Relaxed structures from a DFT study of these cases:
- a 2-atom Fe cluster on β-Si3N4(10-10) with 4.5 NH2 and 4.5 NH per nm²
- a single Fe adatom on β-Si3N4(10-10) with 4.5 NH2 and 4.5 NH per nm²
- a 3-atom Fe cluster on β-Si3N4(10-10) with 4.5 NH2 and 4.5 NH per nm²
- a 4-atom Fe cluster on β-Si3N4(10-10) with 4.5 NH2 and 4.5 NH per nm²
- a 5-atom Fe cluster on β-Si3N4(10-10) with 4.5 NH2 and 4.5 NH per nm²
- a 6-atom Fe cluster on β-Si3N4(10-10) with 4.5 NH2 and 4.5 NH per nm²

They can include metastable forms and reference structures, such as a clean host or a free molecule. Learned potentials proposed many of the starting structures, and made any amorphous part.

A slab (Fe2H30N54Si36, net moment 6 μB), relaxed in r2SCAN+rVV10 with the first 48 atoms held:
122
Lattice="11.5584 0 0 -1.5723 11.451 0 0 0 27.6" pbc="T T F"
H 10.956 0.417 2
H 8.768 2.326 2
H 6.58 4.234 2
H 4.391 6.142 2
H 2.203 8.051 2
H 0.014 9.96 2
H 4.838 0.961 3.159
H 2.649 2.87 3.159
H 0.461 4.778 3.159
H 9.831 6.686 3.159
H 7.642 8.595 3.159
H 5.454 10.504 3.159
Si 10.872 0.317 3.477
Si 8.683 2.225 3.477
Si 6.495 4.134 3.477
Si 4.306 6.042 3.477
Si 2.118 7.951 3.477
Si -0.071 9.859 3.477
N 5.232 0.477 3.956
N 9.247 0.663 3.975
N 3.044 2.386 3.956
N 7.058 2.571 3.975
N 0.855 4.294 3.956
N 4.87 4.48 3.975
N 10.225 6.203 3.956
N 2.681 6.388 3.975
N 8.037 8.111 3.956
N 0.493 8.297 3.975
N 5.848 10.02 3.956
N 9.863 10.205 3.975
N 0.355 1.511 4.179
N 9.725 3.42 4.179
N 7.536 5.328 4.179
N 5.348 7.237 4.179
N 3.159 9.145 4.179
N 0.971 11.054 4.179
Si 1.998 1.186 4.629
Si -0.19 3.095 4.629
Si 9.18 5.004 4.629
Si 6.991 6.912 4.629
Si 4.803 8.82 4.629
Si 2.614 10.729 4.629
Si 6.138 1.516 4.997
Si 3.95 3.425 4.997
Si 1.761 5.333 4.997
Si -0.427 7.242 4.997
Si 8.943 9.15 4.997
Si 6.754 11.059 4.997
N 7.253 0.599 5.948
N 2.876 4.413 5.944
N 0.683 6.324 5.948
N 10.062 8.242 5.949
N 7.872 10.144 5.942
N 5.068 2.503 5.953
N 2.105 1.263 6.351
N -0.084 3.178 6.35
N 9.303 5.098 6.357
N 7.113 7.007 6.358
N 4.928 8.918 6.359
N 2.735 10.824 6.358
Si 3.25 0.372 7.308
Si 1.059 2.279 7.292
Si 10.427 4.183 7.306
Si 8.234 6.09 7.307
Si 6.045 7.998 7.315
Si 3.862 9.91 7.312
Si 7.379 0.742 7.672
Si 5.189 2.646 7.687
Si 2.999 4.54 7.674
Si 0.81 6.444 7.674
Si 10.184 8.364 7.675
Si 7.996 10.272 7.663
N 9.025 0.402 8.122
N 2.447 6.124 8.136
N 6.834 2.317 8.169
N 4.639 4.227 8.151
N 0.261 8.027 8.161
N 9.635 9.947 8.162
N 4.148 1.437 8.294
N 1.956 3.339 8.269
N -0.239 5.248 8.312
N 9.144 7.156 8.311
N 6.976 9.056 8.296
N 4.782 10.975 8.277
N 0.149 1.239 8.356
N 9.526 3.151 8.371
N 7.338 5.06 8.369
N 5.148 6.971 8.39
N 2.97 8.878 8.395
N 0.78 10.779 8.377
Si 10.075 1.585 8.803
Si 3.509 7.284 8.845
Si 1.33 9.203 8.839
Si -0.846 11.132 8.819
Si 7.899 3.494 8.853
Si 5.709 5.388 8.857
H 9.535 6.676 9.112
H 0.037 4.838 9.204
H 7.3 8.626 9.151
H 3.846 1.514 9.258
H 1.879 3.178 9.285
H 4.733 10.847 9.276
N 3.373 6.964 10.529
N 10.033 1.428 10.557
N 7.921 3.308 10.577
N 5.676 5.108 10.559
N 1.146 9.075 10.563
N -0.89 11.091 10.586
H 9.762 0.496 10.857
H 9.291 2.044 10.911
H 2.526 6.551 10.89
H 0.771 8.199 10.899
H -0.089 10.526 10.896
H 7.004 3.439 10.989
H 8.557 3.958 11.031
H 4.763 5.284 10.961
H 9.854 10.617 10.97
Fe 0.536 1.705 11.072
H 6.363 5.631 11.09
H 1.96 9.306 11.116
H 3.848 7.515 11.226
Fe 1.522 3.406 11.821

A slab (Fe2H30N54Si36, net moment 6 μB), relaxed in r2SCAN+rVV10 with the first 48 atoms held:
122
Lattice="11.5584 0 0 -1.5723 11.451 0 0 0 27.6" pbc="T T F"
H 10.956 0.417 2
H 8.768 2.326 2
H 6.58 4.234 2
H 4.391 6.142 2
H 2.203 8.051 2
H 0.014 9.96 2
H 4.838 0.961 3.159
H 2.649 2.87 3.159
H 0.461 4.778 3.159
H 9.831 6.686 3.159
H 7.642 8.595 3.159
H 5.454 10.504 3.159
Si 10.872 0.317 3.477
Si 8.683 2.225 3.477
Si 6.495 4.134 3.477
Si 4.306 6.042 3.477
Si 2.118 7.951 3.477
Si -0.071 9.859 3.477
N 5.232 0.477 3.956
N 9.247 0.663 3.975
N 3.044 2.386 3.956
N 7.058 2.571 3.975
N 0.855 4.294 3.956
N 4.87 4.48 3.975
N 10.225 6.203 3.956
N 2.681 6.388 3.975
N 8.037 8.111 3.956
N 0.493 8.297 3.975
N 5.848 10.02 3.956
N 9.863 10.205 3.975
N 0.355 1.511 4.179
N 9.725 3.42 4.179
N 7.536 5.328 4.179
N 5.348 7.237 4.179
N 3.159 9.145 4.179
N 0.971 11.054 4.179
Si 1.998 1.186 4.629
Si -0.19 3.095 4.629
Si 9.18 5.004 4.629
Si 6.991 6.912 4.629
Si 4.803 8.82 4.629
Si 2.614 10.729 4.629
Si 6.138 1.516 4.997
Si 3.95 3.425 4.997
Si 1.761 5.333 4.997
Si -0.427 7.242 4.997
Si 8.943 9.15 4.997
Si 6.754 11.059 4.997
N 7.251 0.597 5.947
N 5.064 2.506 5.936
N 2.879 4.415 5.938
N 0.686 6.317 5.948
N 7.867 10.139 5.949
N 10.056 8.227 5.95
N 2.147 1.319 6.367
N -0.079 3.197 6.359
N 9.277 5.085 6.356
N 7.091 6.984 6.356
N 4.918 8.897 6.356
N 2.746 10.829 6.357
Si 3.231 0.344 7.304
Si 1.033 2.259 7.301
Si 10.398 4.17 7.311
Si 8.212 6.069 7.313
Si 6.031 7.973 7.315
Si 3.851 9.883 7.308
Si 7.379 0.731 7.672
Si 5.203 2.648 7.651
Si 3.005 4.576 7.656
Si 0.812 6.464 7.674
Si 10.175 8.363 7.68
Si 7.987 10.274 7.679
N 6.82 2.31 8.13
N 4.629 4.21 8.105
N 2.45 6.135 8.136
N 9.004 0.4 8.161
N 0.249 8.024 8.164
N 9.616 9.934 8.159
N 0.143 1.218 8.342
N 4.15 1.424 8.338
N 1.946 3.35 8.333
N -0.204 5.215 8.295
N 9.141 7.136 8.281
N 6.929 9.068 8.284
N 0.756 10.749 8.324
N 4.73 10.989 8.299
N 9.515 3.141 8.382
N 7.333 5.048 8.406
N 5.155 6.943 8.402
N 2.956 8.851 8.361
Si 10.086 1.563 8.869
Si 7.886 3.461 8.872
H 1.269 3.842 8.921
Si 5.691 5.356 8.866
Si 3.525 7.288 8.887
Si 1.333 9.193 8.855
Si -0.858 11.099 8.855
H 4.723 0.839 8.951
H -0.543 5.354 9.237
H 4.982 10.624 9.208
H 9.019 7.072 9.281
H 7.01 8.838 9.264
Fe 2.956 2.329 9.897
N 5.574 4.989 10.526
N 10.1 1.31 10.565
N 7.835 3.126 10.557
N 3.469 7.068 10.573
N 1.304 8.974 10.56
N -0.872 10.843 10.551
H 6.906 3.236 10.949
H 4.658 4.742 10.888
H 0.402 9.246 10.944
H 9.226 1.554 11.016
H 2.631 7.377 11.047
H 2.009 9.523 11.042
H 9.775 11.035 10.955
H -0.191 11.448 11.021
H 10.881 1.737 11.055
H 8.496 3.632 11.133
H 4.299 7.205 11.124
H 6.121 5.486 11.215
Fe 3.004 2.279 11.963

A slab (Fe2H30N54Si36, net moment 6 μB), relaxed in r2SCAN+rVV10 with the first 48 atoms held:
122
Lattice="11.5584 0 0 -1.5723 11.451 0 0 0 27.6" pbc="T T F"
H 10.956 0.417 2
H 8.768 2.326 2
H 6.58 4.234 2
H 4.391 6.142 2
H 2.203 8.051 2
H 0.014 9.96 2
H 4.838 0.961 3.159
H 2.649 2.87 3.159
H 0.461 4.778 3.159
H 9.831 6.686 3.159
H 7.642 8.595 3.159
H 5.454 10.504 3.159
Si 10.872 0.317 3.477
Si 8.683 2.225 3.477
Si 6.495 4.134 3.477
Si 4.306 6.042 3.477
Si 2.118 7.951 3.477
Si -0.071 9.859 3.477
N 5.232 0.477 3.956
N 9.247 0.663 3.975
N 3.044 2.386 3.956
N 7.058 2.571 3.975
N 0.855 4.294 3.956
N 4.87 4.48 3.975
N 10.225 6.203 3.956
N 2.681 6.388 3.975
N 8.037 8.111 3.956
N 0.493 8.297 3.975
N 5.848 10.02 3.956
N 9.863 10.205 3.975
N 0.355 1.511 4.179
N 9.725 3.42 4.179
N 7.536 5.328 4.179
N 5.348 7.237 4.179
N 3.159 9.145 4.179
N 0.971 11.054 4.179
Si 1.998 1.186 4.629
Si -0.19 3.095 4.629
Si 9.18 5.004 4.629
Si 6.991 6.912 4.629
Si 4.803 8.82 4.629
Si 2.614 10.729 4.629
Si 6.138 1.516 4.997
Si 3.95 3.425 4.997
Si 1.761 5.333 4.997
Si -0.427 7.242 4.997
Si 8.943 9.15 4.997
Si 6.754 11.059 4.997
N 7.254 0.6 5.938
N 5.068 2.507 5.939
N 2.874 4.409 5.948
N 7.866 10.139 5.946
N 0.685 6.318 5.95
N 10.055 8.231 5.95
N 2.113 1.29 6.357
N -0.091 3.177 6.355
N 9.281 5.076 6.356
N 7.107 6.988 6.356
N 4.933 8.916 6.357
N 2.763 10.86 6.366
Si 3.222 0.35 7.303
Si 1.03 2.261 7.309
Si 10.4 4.159 7.312
Si 8.22 6.062 7.314
Si 6.039 7.972 7.308
Si 3.846 9.883 7.299
Si 7.39 0.739 7.655
Si 5.19 2.665 7.657
Si 2.999 4.555 7.674
Si 0.804 6.453 7.68
Si 10.174 8.364 7.68
Si 7.994 10.272 7.672
N 9.008 0.4 8.132
N 6.813 2.298 8.115
N 4.636 4.224 8.137
N 2.438 6.117 8.162
N 0.244 8.023 8.162
N 9.617 9.94 8.163
N 4.144 1.43 8.334
N 1.984 3.306 8.293
N -0.231 5.227 8.281
N 9.115 7.158 8.286
N 2.945 8.845 8.331
N 6.919 9.078 8.3
N 0.753 10.755 8.331
N 4.775 10.953 8.335
N 0.145 1.23 8.376
N 9.519 3.137 8.402
N 7.342 5.032 8.398
N 5.144 6.941 8.361
Si 10.076 1.552 8.868
Si 7.88 3.447 8.868
Si 5.712 5.377 8.884
Si 3.521 7.284 8.858
Si 1.327 9.191 8.854
H 5.369 10.358 8.919
Si -0.858 11.105 8.864
H 3.485 1.896 8.961
H 1.656 3.433 9.241
H 7.187 8.702 9.2
H -0.34 5.151 9.282
H 9.215 6.91 9.259
Fe 5.188 0.385 9.895
N 7.778 3.091 10.534
N 10.031 1.226 10.556
N 5.661 5.15 10.57
N 3.49 7.056 10.561
N 1.321 8.939 10.551
N -0.835 10.862 10.561
H 6.857 2.881 10.908
H 2.591 7.335 10.947
H 9.105 1.359 10.951
H 4.813 5.433 11.043
H 4.203 7.589 11.049
H 0.414 9.131 10.962
H 2.01 9.533 11.025
H 9.857 11.115 11.021
H -0.043 11.28 11.04
H 10.703 1.731 11.12
H 6.484 5.324 11.121
H 8.336 3.6 11.203
Fe 5.114 0.468 11.962

A slab (Fe2H30N54Si36, net moment 6 μB), relaxed in PBEsol with the first 48 atoms held:
122
Lattice="11.5584 0 0 -1.5723 11.451 0 0 0 27.6" pbc="T T F"
H 10.956 0.417 2
H 8.768 2.326 2
H 6.58 4.234 2
H 4.391 6.142 2
H 2.203 8.051 2
H 0.014 9.96 2
H 4.838 0.961 3.159
H 2.649 2.87 3.159
H 0.461 4.778 3.159
H 9.831 6.686 3.159
H 7.642 8.595 3.159
H 5.454 10.504 3.159
Si 10.872 0.317 3.477
Si 8.683 2.225 3.477
Si 6.495 4.134 3.477
Si 4.306 6.042 3.477
Si 2.118 7.951 3.477
Si -0.071 9.859 3.477
N 5.232 0.477 3.956
N 9.247 0.663 3.975
N 3.044 2.386 3.956
N 7.058 2.571 3.975
N 0.855 4.294 3.956
N 4.87 4.48 3.975
N 10.225 6.203 3.956
N 2.681 6.388 3.975
N 8.037 8.111 3.956
N 0.493 8.297 3.975
N 5.848 10.02 3.956
N 9.863 10.205 3.975
N 0.355 1.511 4.179
N 9.725 3.42 4.179
N 7.536 5.328 4.179
N 5.348 7.237 4.179
N 3.159 9.145 4.179
N 0.971 11.054 4.179
Si 1.998 1.186 4.629
Si -0.19 3.095 4.629
Si 9.18 5.004 4.629
Si 6.991 6.912 4.629
Si 4.803 8.82 4.629
Si 2.614 10.729 4.629
Si 6.138 1.516 4.997
Si 3.95 3.425 4.997
Si 1.761 5.333 4.997
Si -0.427 7.242 4.997
Si 8.943 9.15 4.997
Si 6.754 11.059 4.997
N 10.06 8.236 5.945
N 7.262 0.603 5.954
N 5.061 2.508 5.951
N 2.878 4.422 5.953
N 0.69 6.332 5.952
N 7.872 10.141 5.95
N 2.133 1.278 6.365
N -0.063 3.185 6.371
N 9.307 5.091 6.368
N 7.129 7.019 6.368
N 4.911 8.896 6.358
N 2.725 10.807 6.361
Si 3.258 0.365 7.326
Si 1.074 2.277 7.32
Si 10.443 4.199 7.327
Si 8.249 6.1 7.328
Si 6.055 8.008 7.325
Si 3.863 9.902 7.32
Si 7.381 0.73 7.689
Si 5.191 2.652 7.678
Si 3.011 4.568 7.684
Si 0.825 6.474 7.683
Si 10.194 8.367 7.671
Si 7.998 10.275 7.678
N 6.837 2.328 8.128
N 9.645 9.949 8.128
N 9.041 0.414 8.17
N 4.649 4.235 8.163
N 2.46 6.146 8.161
N 0.27 8.053 8.164
N 4.141 1.453 8.333
N 1.964 3.356 8.34
N -0.197 5.248 8.344
N 9.19 7.14 8.317
N 6.964 9.077 8.304
N 4.758 10.984 8.293
N 0.184 1.236 8.4
N 9.55 3.17 8.432
N 7.36 5.065 8.415
N 5.167 6.977 8.406
N 2.975 8.882 8.415
N 0.792 10.794 8.425
Si -0.856 11.101 8.847
Si 10.106 1.593 8.86
Si 7.899 3.477 8.855
Si 5.721 5.4 8.881
Si 3.535 7.303 8.891
Si 1.345 9.207 8.884
H 2.417 2.843 9.102
H 0.308 4.701 9.051
H 9.575 6.672 9.138
H 4.47 1.043 9.211
H 6.735 9.131 9.299
H 4.824 10.848 9.321
N 9.992 1.444 10.619
N 7.718 3.184 10.592
N 5.67 5.136 10.6
N 3.49 7.025 10.602
N 1.3 8.924 10.597
N -1.115 10.881 10.557
Fe 7.956 1.103 10.809
H 10.636 0.68 10.913
H 6.8 3.592 10.879
H 9.92 10.061 10.859
H 4.728 5.367 10.955
H 2.561 7.279 10.968
H 0.379 8.971 11.031
H 10.3 2.299 11.095
H 6.323 5.748 11.099
H 4.175 7.602 11.104
H 1.963 9.483 11.142
H 8.428 3.665 11.157
H -0.396 11.14 11.23
Fe 5.457 11.057 11.826

A slab (Fe2H30N54Si36, net moment 6 μB), relaxed in rev-vdW-DF2 with the first 48 atoms held:
122
Lattice="11.5584 0 0 -1.5723 11.451 0 0 0 27.6" pbc="T T F"
H 10.956 0.417 2
H 8.768 2.326 2
H 6.58 4.234 2
H 4.391 6.142 2
H 2.203 8.051 2
H 0.014 9.96 2
H 4.838 0.961 3.159
H 2.649 2.87 3.159
H 0.461 4.778 3.159
H 9.831 6.686 3.159
H 7.642 8.595 3.159
H 5.454 10.504 3.159
Si 10.872 0.317 3.477
Si 8.683 2.225 3.477
Si 6.495 4.134 3.477
Si 4.306 6.042 3.477
Si 2.118 7.951 3.477
Si -0.071 9.859 3.477
N 5.232 0.477 3.956
N 9.247 0.663 3.975
N 3.044 2.386 3.956
N 7.058 2.571 3.975
N 0.855 4.294 3.956
N 4.87 4.48 3.975
N 10.225 6.203 3.956
N 2.681 6.388 3.975
N 8.037 8.111 3.956
N 0.493 8.297 3.975
N 5.848 10.02 3.956
N 9.863 10.205 3.975
N 0.355 1.511 4.179
N 9.725 3.42 4.179
N 7.536 5.328 4.179
N 5.348 7.237 4.179
N 3.159 9.145 4.179
N 0.971 11.054 4.179
Si 1.998 1.186 4.629
Si -0.19 3.095 4.629
Si 9.18 5.004 4.629
Si 6.991 6.912 4.629
Si 4.803 8.82 4.629
Si 2.614 10.729 4.629
Si 6.138 1.516 4.997
Si 3.95 3.425 4.997
Si 1.761 5.333 4.997
Si -0.427 7.242 4.997
Si 8.943 9.15 4.997
Si 6.754 11.059 4.997
N 7.262 0.603 5.956
N 5.062 2.509 5.955
N 2.877 4.421 5.958
N 0.688 6.329 5.957
N 10.058 8.232 5.951
N 7.87 10.139 5.954
N 2.127 1.276 6.369
N -0.07 3.181 6.375
N 9.301 5.089 6.372
N 7.119 7.011 6.371
N 4.911 8.9 6.363
N 2.724 10.809 6.365
Si 3.262 0.373 7.334
Si 1.078 2.284 7.33
Si 10.444 4.202 7.336
Si 8.249 6.105 7.334
Si 6.057 8.014 7.333
Si 3.869 9.913 7.33
Si 7.395 0.746 7.69
Si 5.205 2.664 7.685
Si 3.022 4.58 7.69
Si 0.836 6.487 7.688
Si 10.205 8.383 7.676
Si 8.008 10.29 7.683
N 6.856 2.347 8.132
N 9.659 9.967 8.132
N 9.057 0.432 8.167
N 4.665 4.252 8.166
N 2.475 6.164 8.162
N 0.286 8.072 8.161
N 4.159 1.46 8.329
N 1.973 3.368 8.333
N -0.201 5.27 8.334
N 9.177 7.168 8.31
N 6.966 9.093 8.308
N 4.774 10.997 8.296
N 0.198 1.256 8.436
N 5.178 6.995 8.438
N 2.988 8.902 8.445
N 9.562 3.186 8.465
N 7.372 5.085 8.451
N 0.804 10.813 8.452
Si 10.115 1.602 8.88
Si 7.907 3.493 8.88
Si 5.727 5.414 8.904
Si 3.542 7.317 8.914
Si 1.353 9.222 8.905
Si -0.846 11.114 8.872
H 2.301 2.941 9.2
H 0.155 4.825 9.18
H 9.38 6.83 9.249
H 4.409 1.103 9.254
H 6.774 9.104 9.312
H 4.803 10.869 9.321
N 9.986 1.462 10.648
N 7.726 3.192 10.621
N 5.659 5.131 10.624
N 3.477 7.019 10.625
N 1.284 8.921 10.617
N -1.108 10.87 10.578
H 6.805 3.58 10.904
H 9.906 10.067 10.885
H 10.615 0.701 10.959
H 4.713 5.313 10.981
H 2.549 7.245 10.996
H 0.359 8.949 11.039
Fe 7.943 1.1 11.058
H 10.313 2.321 11.105
H 8.421 3.697 11.185
H 6.291 5.741 11.152
H 4.158 7.573 11.154
H 1.932 9.47 11.187
H -0.408 11.141 11.265
Fe 5.337 10.992 11.901

A slab (Fe2H30N54Si36, net moment 6 μB), relaxed in PBEsol with the first 48 atoms held:
122
Lattice="11.5584 0 0 -1.5723 11.451 0 0 0 27.6" pbc="T T F"
H 10.956 0.417 2
H 8.768 2.326 2
H 6.58 4.234 2
H 4.391 6.142 2
H 2.203 8.051 2
H 0.014 9.96 2
H 4.838 0.961 3.159
H 2.649 2.87 3.159
H 0.461 4.778 3.159
H 9.831 6.686 3.159
H 7.642 8.595 3.159
H 5.454 10.504 3.159
Si 10.872 0.317 3.477
Si 8.683 2.225 3.477
Si 6.495 4.134 3.477
Si 4.306 6.042 3.477
Si 2.118 7.951 3.477
Si -0.071 9.859 3.477
N 5.232 0.477 3.956
N 9.247 0.663 3.975
N 3.044 2.386 3.956
N 7.058 2.571 3.975
N 0.855 4.294 3.956
N 4.87 4.48 3.975
N 10.225 6.203 3.956
N 2.681 6.388 3.975
N 8.037 8.111 3.956
N 0.493 8.297 3.975
N 5.848 10.02 3.956
N 9.863 10.205 3.975
N 0.355 1.511 4.179
N 9.725 3.42 4.179
N 7.536 5.328 4.179
N 5.348 7.237 4.179
N 3.159 9.145 4.179
N 0.971 11.054 4.179
Si 1.998 1.186 4.629
Si -0.19 3.095 4.629
Si 9.18 5.004 4.629
Si 6.991 6.912 4.629
Si 4.803 8.82 4.629
Si 2.614 10.729 4.629
Si 6.138 1.516 4.997
Si 3.95 3.425 4.997
Si 1.761 5.333 4.997
Si -0.427 7.242 4.997
Si 8.943 9.15 4.997
Si 6.754 11.059 4.997
N 5.068 2.509 5.944
N 2.882 4.418 5.941
N 7.254 0.6 5.955
N 0.689 6.321 5.952
N 10.059 8.23 5.958
N 7.869 10.141 5.958
N 2.154 1.327 6.371
N -0.073 3.207 6.363
N 9.278 5.095 6.363
N 7.084 6.984 6.363
N 4.913 8.894 6.363
N 2.748 10.831 6.362
Si 3.236 0.353 7.315
Si 1.041 2.27 7.313
Si 10.405 4.182 7.32
Si 8.213 6.078 7.327
Si 6.031 7.976 7.331
Si 3.853 9.888 7.321
Si 7.384 0.74 7.685
Si 5.206 2.653 7.665
Si 3.008 4.583 7.663
Si 0.821 6.473 7.681
Si 10.181 8.37 7.693
Si 7.993 10.281 7.693
N 4.634 4.218 8.112
N 2.463 6.149 8.136
N 9.007 0.407 8.183
N 6.828 2.321 8.151
N 0.258 8.032 8.181
N 9.622 9.94 8.186
N 0.144 1.224 8.348
N -0.188 5.215 8.323
N 9.151 7.136 8.305
N 6.926 9.078 8.303
N 0.762 10.757 8.342
N 4.721 11.005 8.325
N 4.165 1.419 8.366
N 9.522 3.153 8.4
N 1.936 3.372 8.355
N 7.335 5.064 8.439
N 2.966 8.863 8.394
N 5.167 6.957 8.452
H 4.797 0.795 8.905
Si 10.092 1.574 8.893
Si 7.894 3.474 8.902
H 1.212 3.914 8.87
Si 5.688 5.357 8.902
Si 3.526 7.294 8.924
Si 1.339 9.203 8.887
Si -0.85 11.113 8.884
H -0.625 5.445 9.216
H 5.01 10.608 9.22
H 8.903 7.178 9.292
H 6.953 8.886 9.303
Fe 2.923 2.291 9.837
N 10.106 1.323 10.597
N 7.855 3.149 10.598
N 5.541 4.944 10.559
N 3.419 7.059 10.609
N 1.292 8.994 10.6
N -0.857 10.876 10.591
H 4.614 4.622 10.87
H 1.403 0.07 11.032
H 9.219 1.613 11.029
H 6.914 3.325 10.976
H 2.563 7.427 11.042
H 0.373 9.312 10.954
H 9.776 11.108 10.979
H 10.897 1.776 11.072
H 8.531 3.685 11.148
H 1.997 9.568 11.074
H 4.242 7.192 11.188
H 6.004 5.49 11.284
Fe 2.836 2.304 11.862

A slab (Fe2H30N54Si36, net moment 6 μB), relaxed in rev-vdW-DF2 with the first 48 atoms held:
122
Lattice="11.5584 0 0 -1.5723 11.451 0 0 0 27.6" pbc="T T F"
H 10.956 0.417 2
H 8.768 2.326 2
H 6.58 4.234 2
H 4.391 6.142 2
H 2.203 8.051 2
H 0.014 9.96 2
H 4.838 0.961 3.159
H 2.649 2.87 3.159
H 0.461 4.778 3.159
H 9.831 6.686 3.159
H 7.642 8.595 3.159
H 5.454 10.504 3.159
Si 10.872 0.317 3.477
Si 8.683 2.225 3.477
Si 6.495 4.134 3.477
Si 4.306 6.042 3.477
Si 2.118 7.951 3.477
Si -0.071 9.859 3.477
N 5.232 0.477 3.956
N 9.247 0.663 3.975
N 3.044 2.386 3.956
N 7.058 2.571 3.975
N 0.855 4.294 3.956
N 4.87 4.48 3.975
N 10.225 6.203 3.956
N 2.681 6.388 3.975
N 8.037 8.111 3.956
N 0.493 8.297 3.975
N 5.848 10.02 3.956
N 9.863 10.205 3.975
N 0.355 1.511 4.179
N 9.725 3.42 4.179
N 7.536 5.328 4.179
N 5.348 7.237 4.179
N 3.159 9.145 4.179
N 0.971 11.054 4.179
Si 1.998 1.186 4.629
Si -0.19 3.095 4.629
Si 9.18 5.004 4.629
Si 6.991 6.912 4.629
Si 4.803 8.82 4.629
Si 2.614 10.729 4.629
Si 6.138 1.516 4.997
Si 3.95 3.425 4.997
Si 1.761 5.333 4.997
Si -0.427 7.242 4.997
Si 8.943 9.15 4.997
Si 6.754 11.059 4.997
N 5.067 2.508 5.947
N 2.882 4.417 5.947
N 7.252 0.599 5.958
N 0.686 6.318 5.957
N 10.056 8.227 5.961
N 7.868 10.141 5.96
N 2.148 1.318 6.377
N -0.078 3.197 6.369
N 9.277 5.085 6.367
N 7.09 6.983 6.367
N 4.917 8.895 6.367
N 2.745 10.826 6.367
Si 3.239 0.352 7.325
Si 1.043 2.268 7.324
Si 10.406 4.178 7.331
Si 8.219 6.077 7.335
Si 6.038 7.979 7.337
Si 3.858 9.89 7.331
Si 7.391 0.744 7.691
Si 5.213 2.661 7.67
Si 3.017 4.588 7.67
Si 0.824 6.477 7.69
Si 10.187 8.375 7.698
Si 7.999 10.286 7.698
N 4.647 4.23 8.121
N 2.468 6.154 8.148
N 9.02 0.417 8.183
N 6.836 2.328 8.152
N 0.266 8.042 8.182
N 9.633 9.951 8.177
N -0.191 5.224 8.324
N 9.152 7.145 8.31
N 6.937 9.079 8.312
N 4.737 11.003 8.329
N 0.158 1.233 8.387
N 4.162 1.433 8.369
N 9.533 3.159 8.432
N 1.957 3.364 8.362
N 2.975 8.869 8.418
N 0.774 10.768 8.379
N 7.35 5.067 8.459
N 5.173 6.962 8.457
Si 10.099 1.576 8.919
Si 7.899 3.474 8.922
H 1.262 3.869 8.936
Si 5.702 5.367 8.917
Si 3.535 7.296 8.938
Si 1.345 9.204 8.909
Si -0.847 11.111 8.905
H 4.753 0.835 8.967
H 4.993 10.631 9.244
H -0.545 5.372 9.269
H 9.029 7.079 9.319
H 7.015 8.846 9.301
Fe 2.949 2.309 9.936
N 10.099 1.306 10.624
N 7.836 3.122 10.615
N 5.572 4.974 10.582
N 3.447 7.034 10.627
N 1.291 8.955 10.62
N -0.883 10.827 10.609
H 4.642 4.733 10.94
H 6.893 3.244 10.998
H 0.371 9.222 10.991
H 9.747 11.02 11
H 9.208 1.553 11.063
H 10.876 1.746 11.127
H 2.587 7.345 11.083
H 1.989 9.509 11.126
H -0.206 11.434 11.103
H 8.495 3.641 11.198
H 4.27 7.192 11.2
H 6.113 5.484 11.278
Fe 2.907 2.282 11.977
